Calculated properties

Q: What does vdW-DF3-opt1 give for InSb₅Te₉ in P3m1?
A: The formation energy is -0.14 eV/atom.

Q: What does DFT-r2SCAN give for the (001) surface of LiGdO2 in Pnma (7.9 Å film) (remark: doubtful: it includes the strain energy of another functional's geometry)?
A: The surface energy is 1.93 J/m2.